Simulation summary

| Formula | Theory | Remark | Static dielectric constant |
|---|---|---|---|
| amorphous aluminum barium silicon lanthanum oxynitride (Al0.5Ba0.24Si0.18La0.08O1.033N0.291) | r²SCAN | a learned potential made the glass | 10.7 |
| amorphous indium zinc oxide (Zn/(In+Zn) = 0.5) | r²SCAN | a learned potential made the glass | 15.1 |
| amorphous Ta0.78La0.22Ox | r²SCAN | a learned potential made the glass | 19.4 |
| amorphous Sn71Ga29 oxide | r²SCAN | a learned potential made the glass | 13.4 |
| amorphous Sc0.36Ta0.36Hf0.23Zr0.05O2 | r²SCAN | a learned potential made the glass | 19.3 |
| amorphous Sn0.57Ga0.27Zn0.16O1.7 | r²SCAN | a learned potential made the glass | 13.5 |
| amorphous Si0.45Se0.36Te0.19 | r²SCAN | a learned potential made the glass | 8.13 |
| amorphous Hf86Y14 oxynitride with 50% N | r²SCAN | a learned potential made the glass | 22.9 |
| amorphous Ga0.43Mg0.22Zn0.22Sn0.13O1.34 | r²SCAN | a learned potential made the glass | 11.9 |
| amorphous indium zinc tin oxide (Zn/(In+Zn+Sn) = 0.21, Sn/(In+Zn+Sn) = 0.16) | r²SCAN | a learned potential made the glass | 16.8 |
| amorphous Se0.58Ge0.27Sn0.15 | r²SCAN | a learned potential made the glass | 20.1 |
| amorphous Si0.66B0.29Al0.05O1.83 | r²SCAN | a learned potential made the glass | 3.79 |
| amorphous Zn0.64Ga0.31Si0.05O1.2 | r²SCAN | a learned potential made the glass | 11.6 |
| amorphous Si0.56La0.32Zn0.12O1.72 | r²SCAN | a learned potential made the glass | 11.3 |
| amorphous Al65Zr23Hf6La6 oxide | r²SCAN | a learned potential made the glass | 13.7 |
| amorphous Si50B24Mg19Al7 oxide | r²SCAN | a learned potential made the glass | 5.21 |
| amorphous SiCNH (atomic ratio Si:C:N:H = 40:29:11:20, mass density 2.133 g cm⁻³) | r²SCAN | a learned potential made the glass | 8.10 |
| amorphous Si65Zr25Mg5Ti5 oxide | r²SCAN | a learned potential made the glass | 7.89 |
| amorphous Ga36In36Zn28 oxide | r²SCAN | a learned potential made the glass | 14.5 |
| amorphous hafnium lutetium silicon oxynitride (Hf0.5Lu0.39Si0.11O1.475N0.22) | r²SCAN | a learned potential made the glass | 17.7 |
| amorphous La54Zr32Si14 oxide | r²SCAN | a learned potential made the glass | 22.1 |
| amorphous Si0.8Zr0.15Mg0.05Ox | r²SCAN | a learned potential made the glass | 5.37 |
| amorphous In61Si28Sn11 oxide | r²SCAN | a learned potential made the glass | 12.0 |
| amorphous Y64Zr26Nb10 oxide | r²SCAN | a learned potential made the glass | 20.5 |
| amorphous zinc tin indium oxide (Sn/(Zn+Sn+In) = 0.34, In/(Zn+Sn+In) = 0.28) | r²SCAN | a learned potential made the glass | 14.8 |
| amorphous Al79Ti13Zr8 oxide | r²SCAN | a learned potential made the glass | 10.4 |
| amorphous La0.53Nb0.33Ti0.14O1.9 | r²SCAN | a learned potential made the glass | 21.9 |
| amorphous Zn0.42In0.29Mg0.29O1.15 | r²SCAN | a learned potential made the glass | 12.9 |
| amorphous aluminum zirconium hafnium yttrium oxynitride (Al0.47Zr0.26Hf0.22Y0.05O0.764N0.651) | r²SCAN | a learned potential made the glass | 18.0 |
| amorphous Hf0.51Sr0.34La0.15O1.58 | r²SCAN | a learned potential made the glass | 17.4 |
| amorphous silicon yttrium oxynitride (Si0.61Y0.39O0.81N0.663) | r²SCAN | a learned potential made the glass | 11.8 |
| amorphous Ti71Nb29 oxide | r²SCAN | a learned potential made the glass | 30.4 |